With r²SCAN+rVV10 on r²SCAN geometries, we obtain for the recoil ejection of HfCl2 from the surface of rearranged form of bare monoclinic HfO2(001), then modified (added HCl: 5.7 per nm²) (kick along the outward normal to the group HfCl2 as a whole with ligands that it shared with its neighbours, which has 5 Hf-O and 1 Cl-Hf bonds to the surface and whose Hf lies 2.20 Å below the highest atom, 1.06 nm² cell at 0 K) (remark: not checked against measurements) a neutral HfCl2 removal energy at frozen geometry of 17.94 eV.
Calculations on the recoil ejection of SiCl from the surface of Si0.5Ge0.5(100)-(2×1), with one Cl on each dimer atom (kick 25° from the outward normal at a random open azimuth to the group SiCl as a whole, which has 3 Si-Ge bonds to the surface and whose Si lies 2.03 Å below the highest atom, 1.22 nm² cell at 0 K) with RPBE on r²SCAN geometries (remark: not checked against measurements) yield a neutral SiCl removal energy at frozen geometry of 4.58 eV.
With HSE06 on r²SCAN geometries, we obtain for the recoil ejection of AlF3 from the surface of α-Al2O3(0001) fluorinated with 15.3 bridging F per nm² (kick along the outward normal to the group AlF3 as a whole with ligands that it shared with its neighbours, which has 3 Al-O and 3 F-Al bonds to the surface and whose Al lies 0.84 Å below the highest atom, 1.37 nm² cell at 0 K) (remark: not checked against measurements) a neutral AlF3 removal energy at frozen geometry of 8.51 eV.
Calculations on the recoil ejection of H from the surface of initially bare Si(100), with buckled dimers (p(2×2)), then modified (added HBr: 6.8 per nm²) (kick along the outward normal to the H atom, which has 1 H-Si bond to the surface and lies 1.61 Å below the highest atom, 1.18 nm² cell at 0 K) with PBEsol on r²SCAN geometries (remark: the same calculation in r2SCAN missed its lab check on differences between elements' cohesive energies) yield an unrelaxed binding energy of H (cost of removal as a neutral atom, all atoms fixed) of 3.63 eV.
Calculations on the recoil ejection of Br from the surface of Br-modified Ge(100) (3.1 Br atoms/nm² added to the clean p(2×2) buckled-dimer surface) (kick along the outward normal to the Br atom, which has 1 Br-Ge bond to the surface and is outermost, 1.28 nm² cell at 0 K) with HSE06 on r²SCAN geometries (remark: the same calculation in r2SCAN missed its lab check on differences between elements' cohesive energies) yield an unrelaxed binding energy of Br (cost of removal as a neutral atom, all atoms fixed) of 3.16 eV.
Calculations on the recoil ejection of AlBr from the surface of initially clean Al(111) surface with Br at a coverage of 4.8 × 10¹⁴ cm⁻² (kick along the outward normal to the group AlBr as a whole with ligands that it shared with its neighbours, which has 7 Al-Al and 1 Br-Al bonds to the surface and whose Al lies 3.38 Å below the highest atom, 0.83 nm² cell at 0 K) with r²SCAN+rVV10 on r²SCAN geometries (remark: the same calculation in r2SCAN missed its lab check on differences between elements' cohesive energies) yield a neutral AlBr removal energy at frozen geometry of 3.17 eV.
With RPBE on r²SCAN geometries, we obtain for the recoil ejection of Si from the surface of α-cristobalite SiO2(101) with 4.9 F per nm², then modified (O replaced by 2 F: 0.6 per nm²) (kick along the outward normal to the Si atom and not to its ligands, which has 2 Si-O and 2 Si-F bonds to the surface or its ligands and lies 1.00 Å below the highest atom, 1.63 nm² cell at 0 K) (remark: not checked against measurements) an unrelaxed binding energy of Si (cost of removal as a neutral atom, all atoms fixed) of 21.35 eV.
Calculations on the recoil ejection of MoCl from the surface of initially clean Mo(110) surface with Cl at a coverage of 4.8 × 10¹⁴ cm⁻² (kick along the outward normal to the group MoCl as a whole with ligands that it shared with its neighbours, which has 10 Mo-Mo, 1 Mo-Cl and 2 Cl-Mo bonds to the surface and whose Mo lies 1.82 Å below the highest atom, 0.84 nm² cell at 0 K) with RPBE on r²SCAN geometries (remark: the same calculation in r2SCAN missed its lab check on differences between elements' cohesive energies) yield a neutral MoCl removal energy at frozen geometry of 7.36 eV.